Simulation summary

We ran harmonic transition-state theory on rev-vdW-DF2 on splitting of chemisorbed CH$_{3}$CC into adsorbed CH$_{2}$CC and a hydrogen adatom on Si-terminated MoSi$_{2}$(112) with the tetragonal structure (remark: this method missed its lab check on barriers; the surface itself rearranges) and found that its log10 k$_{fwd}$ (s⁻¹) at 200 °C is -4.1, its log10 k$_{fwd}$ (s⁻¹) at 300 °C is -1.1, its log10 k$_{fwd}$ (s⁻¹) at 400 °C is 1.0 and its base-10 logarithm of the per-site reverse rate constant in s⁻¹ at 300 °C and unit coverages is 1.8.

We ran r²SCAN+rVV10 on a short-circuited W(110)/Hf$_{0.5}$Zr$_{0.5}$O$_{2}$(001)/W(110) capacitor with a polar Pca2_1 film (8 cation planes thick, ordered alloy, bcc W strained to fit the film, abrupt single-domain model, polarization counted from cubic fluorite, with 1/2 O removed and 1/2 F added for each outermost cation at its top interface, polarized toward the top interface, at the interface that the polarization points toward) (remark: not checked against measurements) and found that its interfacial O–W contact density (O in the film, W in the electrode) is 3.8 per nm², its minimum O(film)–W(electrode) interatomic distance d$_{min}$ is 2.04 Å, its avg. contact length, film O to electrode W is 2.09 Å, its interfacial F–W contact density (F in the film, W in the electrode) is 3.8 per nm², its minimum F(film)–W(electrode) interatomic distance d$_{min}$ is 2.20 Å and its avg. contact length, film F to electrode W is 2.42 Å.

When P$_\text{Al}$ in fcc Al is calculated with r²SCAN (remark: the same calculation in PBEsol missed its lab check), the triply degenerate eigenvalue of the elastic dipole tensor (> 0 for dilatation of the crystal) is -1.2 eV.

We ran PBEsol on the band of the torsion of OH bonded to Si (the 3rd highest in wavenumber of 3 such; one mode per cell) at the reacting site after the step O-H* + SiMe2(NMe2)2 → O-SiMe(NMe2)2* + CH4 on low-cristobalite SiO$_{2}$(101) (single-silanol coverage: 4.9 nm⁻²) (1.6 nm² supercell) (remark: not checked against measurements; the product may have lower forms; less sure, as it couples to atoms that were held; rough, from few k-points) and found that its IR band intensity per simulation cell (sum over both field directions parallel to the surface) is 140 km/mol.

We ran PBE0-D3(BJ)/SMD//B3LYP-D4 with 12 explicit outer waters on the loss of H⁺ and H$_{2}$O from the neutral complex [Hf(C$_{2}$H$_{5}$NO$_{2}$)(OH)$_{4}$(H$_{2}$O)] to form [Hf(C$_{2}$H$_{4}$NO$_{2}$)(OH)$_{4}$]⁻ in water (ligand, in any protonation state: glycinate) (remark: the same calculation in ωB97M-V/SMD missed its lab check; the method's mean absolute error on like measurements is 2.2 log units) and found that its dissociation constant (pKa, 25 °C) is 4.4.

When the initially bare amorphous HfO$_{2}$ surface at an adsorbed HF coverage of 0.8 nm⁻² (surface unit cell of 1.20 nm²) is calculated with rev-vdW-DF2//r²SCAN+rVV10 (remark: one patch of a glass that a learned potential made), the shift of the vacuum level from the unmodified surface, relative to the potential deep in the slab is -0.07 eV.

When an In atom (bonded to 5 O; 3.79 Å from the defect) at an O vacancy holding one H (charge -1; as H on metal; the missing O was bonded to 1 Ga and 2 Zn; nearest metals Zn at 1.8 Å, Zn at 2.5 Å, Ga at 2.7 Å, Zn at 3.4 Å and Ga at 3.8 Å) in low-density amorphous structure of InGaZnO$_{4}$ at 5.53 grams per cubic centimetre is calculated with LAK on r²SCAN geometries (remark: such values missed their lab check, which had only other elements; a learned potential made the glass; metals trap two of the electrons, and in HSE06 such forms are almost never as stable as charge +1), the quadrupole coupling constant C_Q of ¹¹⁵In is -262 MHz.

We ran collision-limit rate theory on PW6B95-D3(BJ)//ωB97X-D3(BJ) on MoI$_{4}$ + BH$_{3}$ → MoHI$_{3}$ + BH$_{2}$I (gas-phase ligand exchange) (remark: not checked against measurements; no saddle was found, and the real rate may be far lower) and found that its base-10 logarithm of an upper limit to the limiting high-pressure rate constant k$_{∞}$ in cm³ molecule⁻¹ s⁻¹ at 100 °C is -16.2, its base-10 logarithm of an upper limit to the limiting high-pressure rate constant k$_{∞}$ in cm³ molecule⁻¹ s⁻¹ at 200 °C is -14.3, its base-10 logarithm of an upper limit to the limiting high-pressure rate constant k$_{∞}$ in cm³ molecule⁻¹ s⁻¹ at 300 °C is -12.9 and its base-10 logarithm of an upper limit to the limiting high-pressure rate constant k$_{∞}$ in cm³ molecule⁻¹ s⁻¹ at 400 °C is -12.0.

We ran RPBE//r²SCAN+rVV10 on the reaction AlCl* + F* + SiCl4(g) → AlCl2* + SiFCl3(g) at a top Al atom (originally bonded to 3 O and 3 F) on fluorinated α-Al$_{2}$O$_{3}$(0001), θ(F) = 15.3 nm⁻² (surface unit cell of 1.37 nm²) (remark: not checked against measurements; a state may be metastable) and found that its energy change on ligand uptake is 1.03 eV.

When heavily tellurium-doped 3C-SiC (F-43m, doping concentration 3.0×10²¹ cm⁻³, 6.25% C-site substitution) (periodic neutral impurities, r2SCAN lattice of the undoped host, spin-orbit coupling neglected) is calculated with LAK on r²SCAN geometries (remark: not checked against measurements), the dopant-induced energy shift of the lowest-lying state split from the valence-band edge is -0.949 eV, the spectral weight carried by the lowest component of the split valence band maximum is 20 %, the energy shift upon doping of the second-lowest component of the split valence band maximum is 0.211 eV and the VBM spectral weight (second split component from the bottom) is 76 %.

When Mg-substituted GaAs (F-43m, Ga-site dopant fraction 6.25%, dopant concentration 1.4×10²¹ cm⁻³) (periodic neutral impurities, r2SCAN lattice of the undoped host, spin-orbit coupling neglected) is calculated with LAK on r²SCAN geometries (remark: the same calculation in HSE06 missed its lab check), the blue shift of the absorption edge is 0.662 eV, the optical effective mass of holes m*$_{opt}$ is 0.491 mₑ and the bare free-carrier plasmon energy is 1.96 eV.

When an O atom (bonded to 3 In; 3.74 Å from the defect) at interstitial H (charge +1; as a hydroxyl; nearest metals In at 2.6 Å, In at 2.7 Å, In at 2.9 Å, In at 3.0 Å and In at 3.2 Å) in amorphous In-Zn-O with In:Zn = 5:1 is calculated with HSE06 on r²SCAN geometries (remark: such values missed their lab check; a learned potential made the glass), the ¹⁷O C_Q is 4.83 MHz.

When a C atom (bonded to 3 H and N; one of 6 alike) of gaseous tris(dimethylamino)arsine (As(NMe2)3) (isolated-molecule calculation) is calculated with HSE06 ΔSCF on r²SCAN+rVV10 geometries (remark: its lab check passed, but lacked some of these elements), the vacuum-referenced C 1s core-level binding energy calibrated against one experimental peak is 290.91 eV and the E$_{B}$(C 1s) − E$_{B}$(C 1s of C bonded to 4 H in gas-phase CH$_{4}$) is 0.07 eV.

We ran r²SCAN+rVV10 on an unsupported (001) nanosheet comprising 6 cationic layers of m-ZrO$_{2}$ (P21/c) (2 Cl in place of one O, substitution density 1 per 27 Å² on each surface) (remark: not checked against measurements; the k-mesh can miss a band edge) and found that its ionisation energy I (mean of top and bottom faces) is 8.40 eV, its electron affinity χ (two-surface average) is 4.37 eV and its computed band gap (counting any surface states) is 4.04 eV.

We ran ωB97M(2)//PBE0-D3(BJ) on the gas-phase reaction GeH3(NHMe) → GeH2 + MeNH2 (remark: not checked against measurements) and found that its enthalpy of activation at 298 K (one step) is 231.9 kJ mol⁻¹.

We ran r²SCAN-D4/SMD//B3LYP-D4 on Si-C bond breaking in the Si(OH)$_{3}$-CH$_{2}$SiH$_{3}$ model cluster for SiC or SiCO (etch species: HF$_{2}$⁻, solvent: water) (extra explicit waters: 4, etchant: 1 M, mechanism: associative) (remark: this method missed its lab check) and found that its free energy of activation ΔG$_{act}$ (25 °C, max. rise from reactants or any prior minimum) is 131.3 kJ mol⁻¹ and its lg(k/s⁻¹) per bond from Eyring theory at 25 °C and c(etchant) = 1 mol/L is -10.2.